{"compound": "OH-terminated amorphous HfO2 (6.7 OH nm⁻²)", "system": "HfCl4 adsorbed on a full inhibitor layer of 1-hexyne (bound by BuCCH + OH* → C6H9* + H2O; 5.0 per nm²), 1.19 nm² of surface per supercell", "method": "rev-vdW-DF2//r2SCAN+rVV10", "remark": "not checked against measurements; one patch of a glass that a learned potential made", "molecular adsorption energy (negative if bound) [eV]": -0.37}
{"compound": "bare TiN(100)", "system": "Mo(CO)6 adsorbed on a full inhibitor layer of trichloro(propyl)silane (bound by Si(nPr)Cl3 → SiC3H7Cl2* + Cl*; 1.7 per nm²), 1.78 nm² cell", "method": "optB88-vdW//r2SCAN+rVV10", "remark": "not checked against measurements", "molecular adsorption energy (negative if bound) [eV]": -1.14}
{"compound": "amorphous SiO2 with 4.1 OH per nm²", "system": "RuO4 adsorbed on a full inhibitor layer of (dimethylamino)dimethyl(octyl)silane (bound by SiMe2(nOct)(NMe2) + H* → SiC10H23* + C2H7N; 2.8 per nm²), 1.45 nm² cell", "method": "r2SCAN+rVV10", "remark": "not checked against measurements; one patch of a glass that a learned potential made; the slab has a lower form", "molecular adsorption energy (negative if bound) [eV]": -0.66}
{"compound": "pristine Ru(0001)", "system": "H2 adsorbed on a full inhibitor layer of butanoic acid (bound by nPrCOOH → C4H7O2* + ½ H2; 6.3 per nm²), 1.57 nm² of surface per supercell", "method": "r2SCAN+rVV10", "remark": "this method missed its lab check on layers' densities and losses", "molecular adsorption energy (negative if bound) [eV]": -0.50}
{"compound": "pristine W(110)", "system": "tris(cyclopentadienyl)lanthanum adsorbed on a full inhibitor layer of aniline (bound by aniline → C6H6N* + ½ H2; 2.7 per nm²), less one molecule per cell,, 1.48 nm² of surface per supercell", "method": "optB88-vdW//r2SCAN+rVV10", "remark": "not checked against measurements", "molecular adsorption energy (negative if bound) [eV]": -1.59}
{"compound": "pristine Cu(100)", "system": "bis(ethylcyclopentadienyl)ruthenium adsorbed, 1.01 nm² of surface per supercell", "method": "r2SCAN+rVV10", "remark": "crowded by its periodic images", "molecular adsorption energy (negative if bound) [eV]": -1.21}